Calculated properties

Na₆Sr₁₈CdRu₅O₃₆ (P3̄, No. 147) / DFT (r2SCAN) / atomic volume: 14.1 Å^3/atom
lanthanum monogermanide (Cmcm, No. 63), (0 2 1)-oriented surface / DFT (r2SCAN) / surface formation energy: 0.77 J m-2
Bi₂O₂(SO₄) (C2/c, No. 15), calcium replacing bismuth / the study of a defect (r2SCAN, against HSE06's band edges) / ΔEf of the defect at midgap under optimal growth conditions for its formation: 0.19 eV
AgGaTe2 (I-42d) / a search for surface states (r2SCAN+rVV10) (remark: may differ on a face or cut of like energy) / calculated energy depth to which empty surface states extend into the bandgap: 0.00 eV / calculated extension of filled surface states into the gap from the valence band edge: 0.00 eV / calculated energy range of the band gap covered by surface states: 0.00 eV